First-principles data

[r2SCAN ΔSCF on r2SCAN+rVV10 geometries] hydroxylated monoclinic HfO2(-111) surface (2.3 terminal OH/nm², 2.3 bridging OH/nm²), surface Hf atom (bonded to 6 O, and to O of the adsorbate; 1.6 Å below the adsorbate-free surface's top heavy atom) beside the adsorbed product of the step O-Zr(C5H5)(NMe2)2* + H2O → O-Zr(C5H5)(NMe2)(OH)* + HNMe2 (earlier: ZrCp(NMe2)3 binds at O-H and loses NMe2 as HNMe2), coverage 0.76 per nm² (remark: its lab check passed, but had no case like this; its calibration, in a metal, may not carry over; the product may have lower forms; less sure for a transition metal in a compound): Hf 4f7/2 BE (vs. E_vac of the adsorbate-free surface, one-point calibration to experiment) = 21.49 eV